DFT results

Compound & Case & Functional & Remark & Isotropic part of the ¹¹⁵In hyperfine interaction [MHz] & ¹¹⁵In anisotropic HF coupling A$_{aniso}$ (A∥ = A$_{iso}$ + 2A_aniso) [MHz] \\
\hline
cubic In$_2$O$_3$ & defect pair of a Ti dopant on an In site and a C dopant on an O site, charge +2, spin 1/2, on the In site with 6 O at a mean 2.19 Å, about C1 symmetry, nucleus: In with 5 O at 2.16 to 2.20 Å and 1 C at 2.40 Å, 2.4 Å from the atom with the most spin & r2SCAN on HSE06 geometries & the isotropic part lacks core polarization & 364 & 24.1 \\